Compound & System & Method & Remark & C 1s core ionization energy (relative to the vacuum level of the surface with no adsorbate, calibrated using one experimental peak) [eV] \\
\hline
a-SiO$_{2}$ with CH$_{3}$ bonded to surface Si at 4.1 groups/nm² & C atom (in a molecule with no bond to the surface; bonded to 4 C) of intact adsorbed dicobalt hexacarbonyl tert-butylacetylene, coverage 0.69 per nm² & PBEsol ΔSCF on r2SCAN+rVV10 geometries & its lab check passed, but had no case like this; one small patch, and a learned potential made the glass & 290.31 \\